Calculated properties

| formula | symmetry | system | theory | remark | result |
|---|---|---|---|---|---|
| BaNiSb(001) slab | No. 198 | 6.8 Å film | PBEsol | - | E_surf 0.67 J/m² |
| AgAlAu2(110) slab | No. 123 | 6.6 Å film | HISS | doubtful: it includes the strain energy of another functional's geometry | E_surf 0.96 J/m² |
| CrCuO3SSr2 | No. 129 | Ni_Cu, 25% Ni | r²SCAN+rVV10 | doubtful: the run may have ended in a false, metastable or unconverged electronic or spin state | theoretical widest band gap in the vicinity of the Fermi level 0.863 eV; theoretical HOMO-LUMO gap 0.000 eV |
| CdS4Yb2 | No. 141 | - | LDA | - | DOS near EF (about ±0.4 eV) 0.007 states/eV per atom |
| HfN4ScZr2 | No. 10 | neutral V_Sc, 32-atom cell, from the pure elements | PBEsol | - | defect formation energy 4.17 eV |
| AgAu2Pd3Sn6 | No. 12 | Ga_Sn (next to 2 Ag, 1 Au and 3 Pd), 1 in 18 | HSE06 | - | substitution energy 0.02 eV |
| AgCl6Li2Tl | No. 146 | Al_Tl, 1 in 4 | PBEsol+D3 | doubtful: it includes the strain energy of another functional's geometry | substitution energy -3.37 eV |
| Y3Ni2Si2 | Immm | (100) surface, 10.0 Å film | r²SCAN+rVV10 | - | work function Φ 3.71 eV |